First-principles data

PBEsol predicts that CrB2 in P63/mmc, No. 194 (at 8 GPa) has an electronic density of states near the Fermi level (within about 0.4 eV) of 0.369 states/eV per atom.
LDA gives Ge2InSbTe5 in P-3m1, No. 164 (P-3m1 order with 0% unlike pairs) an electronic density of states near the Fermi level (within about 0.4 eV) of 0.223 states/eV per atom and an energy relative to the ordered P3m1 structure of -10.12 meV per atom.
PBEsol gives TiHf2NbO8 in P2, No. 3 (remark: doubtful: the average over energy may be far from the value at the Fermi level itself, and can even change the other way) an electronic density of states near the Fermi level (within about 0.4 eV) of 0.329 states/eV per atom and a spin polarization around the Fermi energy of 52.49 %.
optB88-vdW gives Re3MoTe8 in P-6m2, No. 187 an electronic density of states near the Fermi level (within about 0.4 eV) of 0.598 states/eV per atom.
LDA gives MgCr6Al2GaAs3 in P-6m2, No. 187 (+1% biaxial strain in the (0001) plane, other dimensions held) an electronic density of states near the Fermi level (within about 0.4 eV) of 0.773 states/eV per atom.
r2SCAN+D3(BJ) gives ordered Ta0.5Nb0.5SSe in P3m1, No. 156 (remark: doubtful) an electronic density of states near the Fermi level (within about 0.4 eV) of 0.644 states/eV per atom.
r2SCAN gives Ga3N2P in P3m1, No. 156 (-3% biaxial strain in the (0001) plane, other dimensions held) an electronic density of states near the Fermi level (within about 0.4 eV) of 0.059 states/eV per atom.
PBE predicts that RbC8 in Fddd (at 16 GPa) (remark: doubtful) has an electronic density of states near the Fermi level (within about 0.4 eV) of 0.166 states/eV per atom.
PBE gives NaLaVO4 in I4mm, No. 107 (spins alternating (110) planes) (remark: doubtful) an electronic density of states near the Fermi level (within about 0.4 eV) of 0.405 states/eV per atom.
PBE predicts that TiCo6Ge3Si3 in P6mm has an electronic density of states near the Fermi level (within about 0.4 eV) of 0.686 states/eV per atom and a maximum site-projected spin moment of 0.006 μ_B.
r2SCAN gives CrN in I4/mmm, No. 139 (at 5 GPa) (remark: doubtful) an electronic density of states near the Fermi level (within about 0.4 eV) of 0.114 states/eV per atom.
vdW-DF2 gives Pt3IrSi4 in Cm an electronic density of states near the Fermi level (within about 0.4 eV) of 0.233 states/eV per atom.